NaSiBO₄ in P2₁/c, #14 by DFT (r2SCAN) => energy of formation -2.69 eV/atom
Rb₃Sr₂TaO₆ in C2/m, #12 by r2SCAN+rVV10 => energy of formation -2.64 eV/atom
Mo₂Pd in P1̄, #2, spin-restricted by DFT (r2SCAN) => energy of formation 0.01 eV/atom
W2Si in P4/nmm by DFT (r2SCAN) => energy of formation -0.15 eV/atom
wurtzite AlN in P6₃mc, #186 by DFT (r2SCAN) => energy of formation -1.63 eV/atom; vs experimental value: formation enthalpy -322 kJ/mol
InSb₂Se₃S₃ in P2/m, #10 by r2SCAN+rVV10 => energy of formation -0.31 eV/atom
NaLu₂CuSe₄ in R3m, #160 by r2SCAN+rVV10 => energy of formation -1.63 eV/atom
Sr₃(AsO₄)₂ in R3̄m, #166 by r2SCAN+rVV10 => energy of formation -2.58 eV/atom; vs experimental value: formation enthalpy -800.7 kcal/mol (single crystal, 298 K)
Ge₅O₈(OH)₄ in P1̄, #2 by r2SCAN+rVV10 => energy of formation -1.64 eV/atom
Y₂Hf₂N₃ in R3̄m, #166 by DFT (r2SCAN) => energy of formation -1.68 eV/atom
Ba₃PdNb₂O₉ in P3̄m1, #164 by DFT (r2SCAN) => energy of formation -2.82 eV/atom
Zr4SiCN4 in R3m by DFT (r2SCAN) => energy of formation -1.58 eV/atom
GaSnS3Cl in R-3 by r2SCAN+rVV10 => energy of formation -0.72 eV/atom
K₄Na₂LiAl₃Ge₂O₁₂ in P1, #1 by DFT (r2SCAN) => energy of formation -2.36 eV/atom
Pd₁₅Se₂ in Pmmm, #47 by DFT (r2SCAN) => energy of formation -0.05 eV/atom
Cr₂Ge₃O₁₂ in I4̄, #82 by r2SCAN+rVV10 => energy of formation -1.69 eV/atom
Lu₂Mn₂O₇ in Fd3̄m, #227 by r2SCAN+U => energy of formation -2.89 eV/atom
BaSr₂As₂S₆ in Cc, #9, spin-restricted by optB86b-vdW => energy of formation -1.35 eV/atom
Ti₂AgCd in P4mm, #99 by DFT (r2SCAN) => energy of formation -0.07 eV/atom
Ni₆GeB₂ in Immm, #71 by DFT (r2SCAN) => energy of formation -0.24 eV/atom
W₇As₂ in I4/mmm, #139 by DFT (r2SCAN) => energy of formation 0.07 eV/atom
Sc₃Pt₅Bi₄ in P4̄3m, #215 by r2SCAN+rVV10 => energy of formation -0.69 eV/atom
SiCl2 in Pnma by r2SCAN+rVV10 => energy of formation -1.18 eV/atom
HgCd₃Zn₂Te₂Se₄ in P4̄m2, #115 by r2SCAN+rVV10 => energy of formation -0.60 eV/atom